At the r2SCAN level, NaBiSe2 [P41212] shows an energy of formation of -0.83 eV per atom.
At the r2SCAN level, Ba8CaAl12GeO24 [Pm-3m] shows an energy of formation of -3.05 eV per atom.
At the r2SCAN+D4 level, AlMo₃Si₂ON₈H₃ [Cm, no. 8] shows an energy of formation of -1.09 eV per atom.
According to HSE06, SrAcAlTiO6 [P4/nmm] has an energy of formation of -3.35 eV per atom.
At the PBEsol level, Hf2TiTa5Au2 [Pmma] shows an energy of formation of -0.20 eV per atom.
According to r2SCAN, AgCr₂As₂S₄ [P3̄m1, no. 164] has an energy of formation of -0.58 eV per atom.
According to r2SCAN, calcium metaborate [Pbcn, no. 60] has an energy of formation of -2.91 eV per atom. Measurements on CaB2O4 (Pbcn) find a formation enthalpy of -2031 kJ/mol (298 K).
According to r2SCAN, CuAu-ordered InAlAs₂ [P4̄m2, no. 115] has an energy of formation of -0.49 eV per atom.